| crystal | space group | case | functional | remark | result | measured |
|---|---|---|---|---|---|---|
| monoclinic InSnF$_{7}$ | No. 4 | - | G₀W₀@r²SCAN | - | calculated G₀W₀ gap 7.59 eV | - |
| cubic NaPF$_{6}$ | No. 225 | - | r2SCAN meta-GGA | - | depth of the hole polaron level 5.49 eV; hole self-trapping energy 1.87 eV | - |
| half-Heusler YbPdBi | - | (1 0 0) facet | r²SCAN+rVV10 | - | E$_{surf}$ 1.1 J m-2 | - |
| monoclinic TlBaOBr | No. 11 | - | rev-vdW-DF2 | - | calculated minimum direct energy gap 2.25 eV | - |
| tetragonal BaAuGe$_{3}$ | No. 107 | (1 1 2) facet | r²SCAN+rVV10 | - | E$_{surf}$ 0.8 J m-2 | - |
| threefold vacancy in HfO2 at Δμ(O) = −2 eV | - | - | r²SCAN (Freysoldt) | - | thermal ionization energy of the first trapped electron 1.84 eV; relaxation energy (1st e⁻) 1.11 eV; optical ionisation energy of the first captured electron 2.95 eV; effective correlation energy U_eff 0.561 eV; E$_{b}$ 0.000 eV | - |
| NaScHfO4 | Pmc21 | - | r2SCAN meta-GGA | - | average volume per atom 12 Å³/atom | - |
| orthorhombic Pt$_{3}$Cu$_{2}$Zn | No. 65 | - | r2SCAN meta-GGA | - | mass density 15.73 g/cc; energy relative to competing phases 4 meV atom⁻¹; atomization energy per atom 4.72 eV atom⁻¹; density of states at the Fermi energy 0.38 per eV per atom | - |
| TbTh2Al6 | C2/m | interstitial H | r2SCAN meta-GGA | 4f moments left out | binding energy (BE) of one additional H atom 0.40 eV; change in cell volume induced by one extra hydrogen atom -2.2 Å^3; ΔM$_{tot}$ of the cell on adding one H atom 0.00 μ_B | - |
| tetragonal BaHfN$_{2}$ | No. 129 | - | DFT (PBEsol) | - | average surface energy of the equilibrium crystal shape 0.90 J m-2; percentage area of the main crystallographic form in the equilibrium habit 45 %; ECS flatness 1.83; equilibrium crystal shape (ECS) elongation 1; equilibrium morphology sphericity 0.84; 5 nm particle formation energy -1.301 eV atom⁻¹ | - |
| ⅓ CN + ⅓ H + ⅓ SiH3 on the C face of 3C-SiC(111) at +2.2% strain | - | - | r²SCAN | - | vacuum level relative to the conduction band minimum 5.84 eV | - |
| NiSb2 | Pnnm | - | r2SCAN meta-GGA | - | total magnetic moment per atom 0.0 Bohr magnetons per atom | - |
| Si, doped with 10^17.9 cm⁻³ B, grown at 1200 °C | - | - | r²SCAN | - | log10 p (cm^-3) 17.85; acceptor ionization energy E$_{A}$ 0.0274 eV; solid solubility as log10(atoms/cm³) 20.15; dopant chemical potential relative to saturation -0.829 eV | - |
| rhombohedral Rh$_{3}$Te$_{8}$ | No. 148 | - | r²SCAN+rVV10 | - | total magnetic moment per atom 0.0 Bohr magnetons per atom | - |
| orthorhombic Na$_{3}$VO$_{4}$ | No. 62 | - | r2SCAN meta-GGA | - | mass density 3.09 g/cc; energy relative to competing phases 17 meV atom⁻¹; atomization energy per atom 4.73 eV atom⁻¹ | Na3VO4 (cubic): density 2.722 g/cm³ |
| Ag3InF6 | P21/c | - | r2SCAN meta-GGA | - | total magnetic moment per atom 0.0 Bohr magnetons per atom | - |
| orthorhombic La$_{2}$YGaO$_{6}$ | No. 36 | - | r2SCAN meta-GGA | - | calculated E$_{g}$ 4.3 eV | - |
| monoclinic Cu$_{2}$ScAlO$_{4}$ | No. 12 | - | HSE06 hybrid DFT | - | formation energy from the elements -2.3 eV atom⁻¹ | - |
| Sc3AgN(110) surface | Pm-3m | - | r2SCAN meta-GGA | - | E$_{surf}$ 1.6 J m-2 | - |
| tetragonal Ba$_{2}$CuHgO$_{4}$ | No. 123 | - | r2SCAN meta-GGA | - | site magnetic moment (max.) 0.48 μ_B; net magnetization 0.00 T; energy change from FM to the most stable non-FM ordering -52 meV per magnetic atom | - |
| solid solution of 40 mol% AlAs in GaAs, Be-doped at a level of 10^19 cm⁻³, after growth at 900 °C with anion share 0.7 | - | - | r²SCAN | - | log10 p (cm^-3) 19.00; acceptor ionization energy E$_{A}$ 0.0352 eV; dopant chemical potential relative to saturation -0.734 eV | - |
| rhombohedral CeThN$_{2}$ | No. 166 | (10$\bar{1}$7) facet | DFT (PBE) | - | vacuum work function 2.2 eV | - |
| tetragonal ThCu$_{2}$Ge$_{2}$ | No. 139 | (1 0 3) facet | r²SCAN+rVV10 | - | vacuum work function 3.9 eV | - |
| tetragonal LaScSi | No. 129 | - | DFT (PBE) | - | total magnetic moment per atom 0.4 Bohr magnetons per atom | - |